When the HF/wz-ZnO(10-10) adsorption system (8.9 molecules nm⁻², initially bare surface) (1.34 nm² cell) is calculated with r2SCAN+rVV10 (remark: a rebuilt layer, which a real surface needn't reach), the mean Bader charge before the modification (surface Zn bonded to 2 F of the added atoms) is 1.29 e, the mean Bader charge after the modification (surface Zn bonded to 2 F of the added atoms) is 1.37 e, the mean length of the intact back bonds to O before the modification (surface Zn bonded to 2 F of the added atoms) is 2.009 Å and the mean length of the intact back bonds to O after the modification (surface Zn bonded to 2 F of the added atoms) is 1.943 Å.
We ran PBE0-D3(BJ)//ωB97X-D3(BJ) on the reaction AsI(g) + e⁻ → As⁺(g) + I⁻(g) + e⁻ (remark: not checked against measurements; an atom's spin-orbit lowering may be too small) and found that its thermochemical threshold energy at 0 K is 9.07 eV.
When S_Ti in C54-titanium disilicide is calculated with r2SCAN (remark: not checked against measurements), the lowest principal value of the elastic dipole (positive if it expands the crystal) is 6.0 eV, the middle principal value of the elastic dipole (positive if it expands the crystal) is 10.2 eV and the highest principal value of the elastic dipole (positive if it expands the crystal) is 10.7 eV.
When the gas-phase reaction Hf(MeCp)2Me(OMe) → Hf(MeCp)2HMe + HCHO is calculated with transition-state theory on ωB97M(2)//PBE0-D3(BJ) (remark: not checked against measurements), the log10 of the high-pressure rate constant in s⁻¹ (200 °C) is -14.1, the log10 of the high-pressure rate constant in s⁻¹ (300 °C) is -9.4 and the log10 of the high-pressure rate constant in s⁻¹ (400 °C) is -6.1.
We ran ωB97X-D3(BJ) on an intermediate of the gas-phase reaction Mo(MeCp)(CO)2(NO) + Si(NH2)4 → Mo(NH2)(CO)2(NO) + Si(NH2)3(cyclo[C(CH3)CHCHCHCH]) (singlet, with both the old and the new bonds; second reactant: a molecular model of an amino group; surface modeled: silicon nitride) and found that its Mo-C distance (bond that the reaction breaks) is 2.48 Å, its Mo-C Mayer bond order (bond that the reaction breaks) is 0.78, its Si-N distance (bond that the reaction breaks) is 1.99 Å, its Si-N Mayer bond order (bond that the reaction breaks) is 0.73, its Mo-N distance (bond that the reaction forms) is 2.20 Å and its Mo-N Mayer bond order (bond that the reaction forms) is 0.52.
When gaseous MgF is calculated with ωB97M-V//PBE0-D3(BJ), the ground-state spin multiplicity is 2.
When an O atom (bonded to 1 In and 3 Zn; 2.81 Å from the defect) at interstitial H (charge -1; as a hydroxyl; nearest metals Zn at 2.3 Å, Zn at 2.3 Å, Zn at 2.4 Å, Zn at 2.5 Å and Zn at 2.7 Å) in amorphous In-Zn-O with In:Zn = 1:3 is calculated with HSE06 on r2SCAN geometries (remark: such values missed their lab check; a learned potential made the glass; it may ionize in a larger cell; metals trap two of the electrons, and in HSE06 such forms are almost never as stable as charge +1; includes a lasting rearrangement of the glass; the sign means little, as η is near 1), the quadrupole coupling C_Q of ¹⁷O is -2.93 MHz.
When an In atom (with a share of the trapped electrons; neighbours O at 2.18, 2.22, 2.34, 2.35 and 2.51 Å; nearest metal Ga at 3.11 Å; 2.2 Å from the defect) at an O vacancy holding one H (charge -1; as H on metal; the missing O was bonded to 1 In and 2 Ga; nearest metals Ga at 1.9 Å, Ga at 2.0 Å, In at 2.2 Å, In at 3.1 Å and Ga at 3.2 Å) in amorphous In-Ga-O with In:Ga = 1:1 is calculated with r2SCAN (remark: a learned potential made the glass; it may ionize in a larger cell; metals trap two of the electrons, and in HSE06 such forms are almost never as stable as charge +1), the gain of s electrons in the atom's sphere (relative to the same atom without the defect) is 0.15.